Simulation summary

With r²SCAN+SOC, we obtain for substitutional Ti on the Ta site ($\mathrm{Ti_{Ta}}$) (next to 2 Ir and 6 W) in Ta$_4$W$_3$Ir in Pmmm, orthorhombic (on 1 of 16 sublattice sites) a density of states within about 0.4 eV of the Fermi energy of 0.501 states/eV per atom.
With r²SCAN-L, we obtain for LaAuGa$_2$Al$_4$ in P4/mmm, tetragonal a density of states within about 0.4 eV of the Fermi energy of 0.246 states/eV per atom.
With r²SCAN+SOC, we obtain for a neutral missing Ba atom ($\mathrm{v_{Ba}}$) (18-fold site) in Ba$_3$In$_3$Ga$_2$ in P6$_3$/mmc, hexagonal (32 atoms/cell) a density of states within about 0.4 eV of the Fermi energy of 0.525 states/eV per atom.
With r²SCAN+SOC, we obtain for Pd in Fm-3m a density of states within about 0.4 eV of the Fermi energy of 1.742 states/eV per atom.